DFT results

the gas-phase ion-pair formation e⁻ + Hf(NMe2)3(OSiH3) → Hf(NMe2)3⁺ + SiH3O⁻ + e⁻ was studied in PBE0-D3(BJ)//ωB97X-D3(BJ) (remark: not checked against measurements), where its thermochemical reaction threshold ΔE(0 K) equals 8.16 eV.

Within r2SCAN meta-GGA, an O atom (bonded to 3 In and 1 Zn; 3.91 Å from the defect) at an O vacancy (charge +2; the missing O was bonded to 4 In; nearest metals In at 2.3 Å, In at 2.7 Å, In at 2.7 Å, In at 2.9 Å and In at 3.5 Å) in amorphous InZnO_x (In/Zn = 5/1) (remark: such values missed their lab check; a learned potential made the glass; includes a lasting rearrangement of the glass) is found to have a ¹⁷O quadrupolar coupling constant C_Q of 2.41 MHz and an EFG asymmetry parameter η of 0.64.

Si at the coincidence-site-lattice interface Ir(111)/bcc Ta(110) (one solute atom per 0.77 nm², matched at 6:5 surface cells, rotated by 19.5°, Ta strained by 0.8% and -1.3%) was studied in DFT (PBEsol) (remark: the same calculation in r2SCAN missed its lab check; an idealized interface, with no sites tried inside the Ta; the conductor would break within itself first), where its change in Griffith work of interfacial separation per solute atom (Rice-Wang, negative if embrittling), solute on the iridium fracture surface equals -0.58 eV.

Zn on N's site in TaN (P-62m) was studied in r2SCAN meta-GGA, where its net Bader charge of zinc equals -1.00 e, its Zn magnetic moment equals 0 μ_B, its Ω_rel equals 12.6 Å3, its d_min(Zn-Ta) equals 2.27 Å and its d_min(Zn-N) equals 2.85 Å.

The ligand transfer F* + Sn(acac)2 → acac* + SnF(acac), which hands acac to the added Zr atom (originally bonded to 6 F) on β-ZrF4(100) with one added ZrF4 unit (1.54 nm² cell) was studied in rev-vdW-DF2//r²SCAN+rVV10 (remark: not checked against measurements; crowded by its periodic images), where its initial-state adsorption energy E_ads (negative values indicate binding) equals -1.57 eV.

An interstitial Mg atom in luzonite Ga3AlAs4 (an ordered alloy, with the pure elements as reservoirs) was studied in HSE06 hybrid DFT (remark: a lower state may be missing; the guest may have taken a host atom's site; not checked against measurements), where its E_form at the VBM (q = 0) equals 1.97 eV.

SiH(CH3)3 on the (110) surface of molybdenum precovered with 5.3 iodine atoms per nm² (1.12 nm² cell) was studied in rev-vdW-DF2 (remark: this method missed its lab check on clean surfaces; an adsorbed state may be short-lived; it may split as it lands), where its change in adsorption energy relative to the clean surface (positive = weaker binding) equals 0.10 eV.

The etch step *Mg + *OH + HF(g) → *Mg-F + H2O(g) (HF turning OH into H2O) on hydroxylated MgO(111) with 13.1 bridging OH per nm² (0.91 nm² cell) was studied in HSE06-D3(BJ)//r²SCAN+rVV10 (remark: the saddle may be that of another motion), where its calculated energy gap E_g of the thin slab with its surface states at the transition state equals 3.82 eV.

Within PBEsol + Kubo-Greenwood, a random distribution of Nb on the Al sublattice of cubic aluminum (Fm-3m, cubic) (5.8 per 100 lattice sites, atoms at rest, averaged over directions) is found to have a ρ_res of 41.8 μΩ cm and a ratio of residual resistivity ρ_0 to defect content of 7.2 μΩ cm per % of sites.

Within DD-PBE0 on HSE06 geometries, a Hf–N defect pair (Hf_{Si}–N_{O}) in alpha-quartz silica (P3221, trigonal) (charge +2, spin 1/2, about C1 symmetry, nucleus: Si with 3 O at 1.58 to 1.70 Å and 1 N at 1.80 Å, 1.8 Å from the atom with the most spin) (remark: the isotropic part lacks core polarization) is found to have a Si-29 contact hyperfine constant of 19.7 MHz and an A_dip(²⁹Si) (A∥ = A_iso + 2A_dip) of -1.58 MHz.

an isolated slab with 6 metal-atom layers built from bulk P42/nmc HfO2 in the (101) orientation (indexed on a 3.6 × 3.6 × 5.2 Å cell, with 2 H2O taken up on each face, doped with 1 Ti for Hf per 45 Å² cell, dopants in the middle layers) was studied in r²SCAN+rVV10 (remark: not checked against measurements), where its E_sol (from rutile TiO2, releasing m-HfO2) equals 0.134 eV per Ti.

Within HSE06 hybrid DFT, C on Si's site near the interface of nitrided SiO2 on the polar faces of 4H-SiC (0.9 Å into the amorphous SiO2 from interface 2, the C face, (000-1), of 4H-SiC against nitrided SiO2, at a site bonded to 1 C + 3 O) (remark: one site in one model; one charge is only metastable; includes a wider rearrangement of the stack; its depth differs with its charge; this method missed its lab check) is found to have a 0/-1 CTL referenced to the VBM of amorphous SiO2 of 6.77 eV, an E_CBM(a-SiO2) − ε(0/-1) of 0.70 eV, a (0/-2) charge transition level above the VBM of 4H-SiC of 3.49 eV, a (0/-2) level below E_C of 4H-SiC of -0.36 eV, a 0/-2 CTL referenced to the VBM of amorphous SiO2 of 5.77 eV and an E_CBM(a-SiO2) − ε(0/-2) of 1.71 eV.